First-principles data

We ran RPBE//r²SCAN+rVV10 on the reaction 1/2 N2(g) → N(surface) on initially clean Al(110) after adsorption of 1.1 N atoms per nm² (0.90 nm² cell) (remark: r2SCAN+rVV10 missed its lab check) and found that its mean differential reaction energy over the range from zero to this coverage is -0.70 eV.
We ran rev-vdW-DF2//r²SCAN+rVV10 on the reaction H(surface) + 1/2 F2(g) → F(surface) + 1/2 H2(g) on Si0.5Ge0.5(100)-(2×1), with one H on each dimer atom, after replacing 1.6 H per nm² by F (1.23 nm² cell) (remark: r2SCAN+rVV10 missed its lab check on metals; one random arrangement of the alloy) and found that its mean differential reaction energy over the range from zero to this coverage is -3.71 eV.
When the reaction 1/2 Br2(g) → Br(surface) on NiAl(110) slab, initially bare, with Br surface coverage of 13.0 atoms per square nanometre (0.92 nm² cell) is calculated with rev-vdW-DF2//r²SCAN+rVV10 (remark: r2SCAN+rVV10 missed its lab check; a rebuilt layer, which a real surface needn't reach), the mean differential reaction energy over the range from zero to this coverage is -1.48 eV and the interval-averaged reaction energy (coverage from 8.7/nm² to the current coverage) is -1.10 eV.
When the reaction OH(surface) + 1/2 Cl2(g) → Cl(surface) + 1/2 O2(g) + 1/2 H2(g) on hydroxylated α-phase Al2O3(0001) with 15.3 bridging OH per nm², after replacing 5.1 OH per nm² with Cl (1.37 nm² cell) is calculated with RPBE//r²SCAN+rVV10 (remark: not checked against measurements; a rebuilt layer, which a real surface needn't reach), the mean differential reaction energy over the range from zero to this coverage is 1.48 eV.
When the reaction H(surface) + 1/2 F2(g) → F(surface) + 1/2 H2(g) on Si(110):H (one H per top Si atom) after 4.8 nm⁻² of the H is displaced by F (1.25 nm² cell) is calculated with rev-vdW-DF2//r²SCAN+rVV10 (remark: r2SCAN+rVV10 missed its lab check on metals), the mean differential reaction energy over the range from zero to this coverage is -3.68 eV.
We ran r²SCAN+rVV10 on the reaction HBr(g) → HBr(surface, split or whole) on clean (110) surface of rutile-phase TiO2 following HBr adsorption to a coverage of 5.2 molecules/nm² (1.15 nm² cell) (remark: not checked against measurements; sensitive to the slab's thickness) and found that its mean differential reaction energy over the range from zero to this coverage is -0.99 eV and its interval-averaged reaction energy (coverage from 3.5/nm² to the current coverage) is -0.25 eV.
We ran rev-vdW-DF2//r²SCAN+rVV10 on the reaction 1/2 S2(g) → S(surface) on initially bare Mo(110), after adsorbing 3.6 S per nm² (0.84 nm² cell) (remark: r2SCAN+rVV10 missed its lab check) and found that its mean differential reaction energy over the range from zero to this coverage is -3.89 eV and its interval-averaged reaction energy (coverage from 1.2/nm² to the current coverage) is -3.96 eV.
When the reaction 1/2 Cl2(g) → Cl(surface) on TiN(100) slab, initially bare, with Cl surface coverage of 5.6 atoms per square nanometre (0.71 nm² cell) is calculated with rev-vdW-DF2//r²SCAN+rVV10 (remark: not checked against measurements), the mean differential reaction energy over the range from zero to this coverage is -2.30 eV and the interval-averaged reaction energy (coverage from 2.8/nm² to the current coverage) is -2.19 eV.
We ran RPBE//r²SCAN+rVV10 on the reaction H2O(g) → O(surface) + H2(g) on initially bare W(110), after adsorbing 21.2 O per nm² (0.85 nm² cell) (remark: r2SCAN+rVV10 missed its lab check; a rebuilt layer, which a real surface needn't reach; this coverage is unstable against its neighbours, or a lower structure was missed) and found that its mean differential reaction energy over the range from zero to this coverage is -0.65 eV.
When the reaction N(surface) + 3 HF(g) → 3 F(surface) + NH3(g) on (0001) surface of β-Si3N4 at initial F and NH coverages of 6.0 and 6.0 nm⁻², respectively, after substitution of 3 F for each of 4.0 N atoms per nm² (1.50 nm² cell) is calculated with RPBE//r²SCAN+rVV10 (remark: not checked against measurements; a rebuilt layer, which a real surface needn't reach), the mean differential reaction energy over the range from zero to this coverage is -2.60 eV and the interval-averaged reaction energy (coverage from 2.7/nm² to the current coverage) is -4.24 eV.
When the reaction 1/2 H2(g) → H(surface) on InP(110) slab, initially bare, with H surface coverage of 16.3 atoms per square nanometre (1.47 nm² cell) is calculated with (RPA+rSE)@PBEsol//r²SCAN+rVV10 (remark: r2SCAN+rVV10 missed its lab check on metals; a rebuilt layer, which a real surface needn't reach), the mean differential reaction energy over the range from zero to this coverage is 0.06 eV.
We ran rev-vdW-DF2//r²SCAN+rVV10 on the reaction H(g) → H(surface) on initially clean Ir(111) after adsorption of 1.3 H atoms per nm² (0.76 nm² cell) (remark: r2SCAN+rVV10 missed its lab check) and found that its mean differential reaction energy over the range from zero to this coverage is -2.93 eV.
When the reaction HBr(g) → HBr(surface, split or whole) on rearranged, otherwise clean β-Ga2O3(010) slab with HBr adsorbed at an areal density of 7.3 nm⁻² (1.37 nm² cell) is calculated with r²SCAN+rVV10 (remark: not checked against measurements; a rebuilt layer, which a real surface needn't reach), the mean differential reaction energy over the range from zero to this coverage is -2.04 eV and the interval-averaged reaction energy (coverage from 5.1/nm² to the current coverage) is -1.29 eV.
We ran r²SCAN+rVV10 on the reaction O(surface) + 2 HF(g) → 2 F(surface) + H2O(g) on α-quartz SiO2(0001) after exchange of 2.8 O/nm² for F at a F:O ratio of 2:1, starting from the bare siloxane termination (1.44 nm² cell) (remark: not checked against measurements; a rebuilt layer, which a real surface needn't reach) and found that its mean differential reaction energy over the range from zero to this coverage is -1.35 eV and its interval-averaged reaction energy (coverage from 1.4/nm² to the current coverage) is -0.95 eV.
We ran RPBE//r²SCAN+rVV10 on the reaction 1/2 O2(g) → O(surface) on monolayer MoS2 with 11.5 × 10¹⁴ cm⁻² of adsorbed oxygen (1.40 nm² cell) (remark: not checked against measurements; a rebuilt layer, which a real surface needn't reach) and found that its mean differential reaction energy over the range from zero to this coverage is -0.92 eV and its interval-averaged reaction energy (coverage from 8.6/nm² to the current coverage) is -0.95 eV.
We ran r²SCAN+rVV10 on the reaction H(g) → H(surface) on initially clean NiSi(010) (Pnma setting, b the shortest axis) after adsorption of 14.2 H/nm² (1.13 nm² cell) (remark: not checked against measurements; a rebuilt layer, which a real surface needn't reach; the starting surface has a lower form) and found that its mean differential reaction energy over the range from zero to this coverage is -2.70 eV.
We ran r²SCAN+rVV10 on the reaction OH(surface) + 1/2 Cl2(g) → Cl(surface) + 1/2 O2(g) + 1/2 H2(g) on hydroxylated MgO(111) with 3.3 of its 13.1 bridging OH groups per nm² replaced by Cl (0.92 nm² cell) (remark: not checked against measurements) and found that its mean differential reaction energy over the range from zero to this coverage is 1.31 eV.
When the reaction HF(g) → F(surface) + 1/2 H2(g) on germanium (100) surface, initially bare with p(2×2) buckled dimers, with 6.3 × 10¹⁴ F atoms/cm² adsorbed (1.28 nm² cell) is calculated with RPBE//r²SCAN+rVV10 (remark: r2SCAN+rVV10 missed its lab check on metals), the mean differential reaction energy over the range from zero to this coverage is -0.59 eV.
We ran HSE06//r²SCAN+rVV10 on the reaction Cl(g) → Cl(surface) on GaAs(110) slab, initially bare, with Cl surface coverage of 4.4 atoms per square nanometre (1.35 nm² cell) (remark: r2SCAN+rVV10 missed its lab check on metals; a rebuilt layer, which a real surface needn't reach) and found that its mean differential reaction energy over the range from zero to this coverage is -3.01 eV.
When the reaction HCl(g) → Cl(surface) + 1/2 H2(g) on initially clean Cu(100) after adsorption of 15.8 Cl atoms per nm² (1.01 nm² cell) is calculated with RPBE//r²SCAN+rVV10 (remark: r2SCAN+rVV10 missed its lab check; a rebuilt layer, which a real surface needn't reach), the mean differential reaction energy over the range from zero to this coverage is -0.17 eV.
We ran HSE06//r²SCAN+rVV10 on the reaction OH(surface) + 1/2 Br2(g) → Br(surface) + 1/2 O2(g) + 1/2 H2(g) on OH-terminated a-InGaZnO4 (rearranged) after substitution of Br for 3.4 OH per nm² (1.16 nm² cell) (remark: not checked against measurements; a rebuilt layer, which a real surface needn't reach; one patch of a glass that a learned potential made) and found that its mean differential reaction energy over the range from zero to this coverage is 1.25 eV.
When the reaction HF(g) → HF(surface, split or whole) on AlN(10-10), with one F on each top Al and one H on each top N, after adsorbing 6.5 HF per nm² (0.93 nm² cell) is calculated with HSE06//r²SCAN+rVV10 (remark: not checked against measurements; a rebuilt layer, which a real surface needn't reach), the mean differential reaction energy over the range from zero to this coverage is -1.07 eV and the interval-averaged reaction energy (coverage from 4.3/nm² to the current coverage) is -1.33 eV.
We ran HSE06//r²SCAN+rVV10 on the reaction HBr(g) → HBr(surface, split or whole) on initially bare m-HfO2(-111) after adsorption of 10.7 HBr/nm² (1.31 nm² cell) (remark: not checked against measurements; a rebuilt layer, which a real surface needn't reach) and found that its mean differential reaction energy over the range from zero to this coverage is -0.73 eV and its interval-averaged reaction energy (coverage from 6.9/nm² to the current coverage) is -0.04 eV.
When the reaction HCl(g) → Cl(surface) + 1/2 H2(g) on initially clean Ag(100) after adsorption of 6.0 Cl atoms per nm² (1.33 nm² cell) is calculated with r²SCAN+rVV10 (remark: this method missed its lab check), the mean differential reaction energy over the range from zero to this coverage is -1.16 eV.